| crystal | symmetry | functional | result |
|---|---|---|---|
| Cs3AuF6 | P4/mnc, No. 128 | r2SCAN meta-GGA | electrons per atom (filled shells, Cs 5p) 5.9; band centre from the valence band top (filled shells, Cs 5p) -6.05 eV; electrons per atom (filled shells, Au 5d) 8.6; band centre from the valence band top (filled shells, Au 5d) -3.55 eV; electrons per atom (filled shells, F 2p) 5.7; band centre from the valence band top (filled shells, F 2p) -2.66 eV |
| BaTeF6 | C2/m, No. 12 | r2SCAN meta-GGA | electrons per atom (filled shells, F 2p) 5.7; band centre from the valence band top (filled shells, F 2p) -3.73 eV |
| Ti2MoCo | Fm-3m, No. 225 | r2SCAN meta-GGA | electrons per atom (filled shells, Ti 3d) 2.9; band centre from the Fermi level (filled shells, Ti 3d) -1.69 eV; electrons per atom (filled shells, Mo 4d) 5.7; band centre from the Fermi level (filled shells, Mo 4d) -1.64 eV; electrons per atom (filled shells, Co 3d) 7.9; band centre from the Fermi level (filled shells, Co 3d) -1.75 eV |
| Pd3Au2Zn2 | C2/m, No. 12 | r2SCAN meta-GGA | electrons per atom (filled shells, Pd 4d) 9.5; band centre from the Fermi level (filled shells, Pd 4d) -2.66 eV; electrons per atom (filled shells, Au 5d) 9.8; band centre from the Fermi level (filled shells, Au 5d) -4.67 eV; electrons per atom (filled shells, Zn 3d) 10; band centre from the Fermi level (filled shells, Zn 3d) -7.47 eV |